Task: estimate the r2SCAN+rVV10//rev-vdW-DF2 result for the reaction Si3H8* → SiH3SiH2* + SiH3* on Si-terminated Mo3Si(110) precovered with 3.0 CO per nm² (1.35 nm² cell) (remark: the same calculation in rev-vdW-DF2 missed its lab check on clean surfaces' barriers; it may split as it lands).
Answer: activation barrier from the adsorbed reactant 0.46 eV

Q: What does r2SCAN+rVV10//rev-vdW-DF2 give for the reaction Ru(acac)2(CO)2* → Ru(acac)2(CO)* + CO* on Al-terminated RuAl(100) precovered with 14.9 Al per nm² (1.61 nm² cell, acac: acetylacetonate) (remark: the same calculation in rev-vdW-DF2 missed its lab check on clean surfaces' barriers; the program warned about an electronic state; an adsorbed state may be short-lived; the layer is metastable)?
A: The activation barrier from the adsorbed reactant is 1.07 eV.